| Formula | Symmetry | Method | Result |
|---|---|---|---|
| trigonal AgVTeO₆ | P-31c, trigonal | r2SCAN | average QTAIM charge of Ag 0.88 e; average QTAIM charge of V 2.34 e; average QTAIM charge of Te 3.40 e; average QTAIM charge of O -1.10 e |
| tetragonal Zr₂TaGe₂ | P4/mbm, tetragonal | r2SCAN | average QTAIM charge of Zr 1.37 e; average QTAIM charge of Ta 0.22 e; average QTAIM charge of Ge -1.48 e |
| triclinic Sb₂XeF₁₄ | P-1, triclinic | r2SCAN+rVV10 | average QTAIM charge of Sb 3.40 e; average QTAIM charge of Xe 2.39 e; average QTAIM charge of F -0.66 e |
| Ca3Ag11 | Immm | r2SCAN | average QTAIM charge of Ca 1.44 e; average QTAIM charge of Ag -0.39 e |
| triclinic MgCr₃Am₄O₁₂ | P-1, triclinic | r2SCAN+U | average QTAIM charge of Mg 1.75 e; average QTAIM charge of Cr 1.87 e; average QTAIM charge of Am 2.13 e; average QTAIM charge of O -1.32 e |
| Rb2AgNbSe4 | Fddd | r2SCAN+rVV10 | average QTAIM charge of Rb 0.82 e; average QTAIM charge of Ag 0.21 e; average QTAIM charge of Nb 1.65 e; average QTAIM charge of Se -0.88 e |
| monoclinic potassium gadolinium tungstate | C2/c, monoclinic | r2SCAN | average QTAIM charge of K 0.88 e; average QTAIM charge of Gd 2.26 e; average QTAIM charge of W 3.10 e; average QTAIM charge of O -1.17 e |
| Sr2AuGa7 | P4mm | r2SCAN | average QTAIM charge of Sr 1.39 e; average QTAIM charge of Au -1.23 e; average QTAIM charge of Ga -0.22 e |
| rhombohedral Ag₂Zr₃OF₁₂ | R-3m, rhombohedral | r2SCAN | average QTAIM charge of Ag 0.85 e; average QTAIM charge of Zr 2.86 e; average QTAIM charge of O -1.28 e; average QTAIM charge of F -0.75 e |
| TmMn12 | I-4m2 | r2SCAN | average QTAIM charge of Tm 1.56 e; average QTAIM charge of Mn -0.13 e |
| Ni3Au5 | Cmmm | r2SCAN | average QTAIM charge of Ni 0.38 e; average QTAIM charge of Au -0.23 e |
| monoclinic La₂Cu₂Zn | C2/c, monoclinic | r2SCAN | average QTAIM charge of La 1.17 e; average QTAIM charge of Cu -0.83 e; average QTAIM charge of Zn -0.68 e |
| tetragonal YCo₂Sb₂ | I4/mmm, tetragonal | r2SCAN | average QTAIM charge of Y 1.70 e; average QTAIM charge of Co -0.28 e; average QTAIM charge of Sb -0.57 e |
| rhombohedral ScPd₄Ga₂Al | R-3m, rhombohedral | r2SCAN | average QTAIM charge of Sc 1.63 e; average QTAIM charge of Pd -1.03 e; average QTAIM charge of Ga 0.32 e; average QTAIM charge of Al 1.85 e |
| hexagonal Y₃RhIr₂Sn₃ | P-62m, hexagonal | r2SCAN | average QTAIM charge of Y 1.70 e; average QTAIM charge of Rh -1.22 e; average QTAIM charge of Ir -1.86 e; average QTAIM charge of Sn -0.06 e |
| monoclinic Ra₂Ni(OH)₆ | P2₁/c, monoclinic | r2SCAN+U | average QTAIM charge of Ra 1.66 e; average QTAIM charge of Ni 1.36 e; average QTAIM charge of O -1.32 e; average QTAIM charge of H 0.53 e |
| trigonal CeFeBr₆ | P-31m, trigonal | r2SCAN+U+rVV10 | average QTAIM charge of Ce 2.01 e; average QTAIM charge of Fe 1.22 e; average QTAIM charge of Br -0.54 e |
| orthorhombic Cr₂Rh₃Ir₃ | Pmmm, orthorhombic | r2SCAN | average QTAIM charge of Cr 1.08 e; average QTAIM charge of Rh -0.22 e; average QTAIM charge of Ir -0.50 e |
| hexagonal La₁₀Ga₃Sb₃ | P-62m, hexagonal | r2SCAN | average QTAIM charge of La 1.10 e; average QTAIM charge of Ga -1.83 e; average QTAIM charge of Sb -1.84 e |
| cubic ScTaFe₂ | Fm-3m, cubic | r2SCAN | average QTAIM charge of Sc 1.45 e; average QTAIM charge of Ta 0.60 e; average QTAIM charge of Fe -1.02 e |
| tetragonal Au₂ZnIn | P4mm, tetragonal | r2SCAN | average QTAIM charge of Au -0.62 e; average QTAIM charge of Zn 0.49 e; average QTAIM charge of In 0.74 e |
| rhombohedral Cu₂Ti₃Nb(PO₄)₆ | R3, rhombohedral | r2SCAN+U | average QTAIM charge of Cu 0.89 e; average QTAIM charge of Ti 2.40 e; average QTAIM charge of Nb 2.95 e; average QTAIM charge of P 3.91 e; average QTAIM charge of O -1.47 e |
| SrMgCdBr6 | P-31c | r2SCAN+rVV10 | average QTAIM charge of Sr 1.61 e; average QTAIM charge of Mg 1.72 e; average QTAIM charge of Cd 1.11 e; average QTAIM charge of Br -0.74 e |
| rhombohedral ordered YSb₀.₅P₀.₅ | R-3m, rhombohedral | r2SCAN+rVV10 | average QTAIM charge of Y 1.79 e; average QTAIM charge of Sb -1.66 e; average QTAIM charge of P -1.91 e |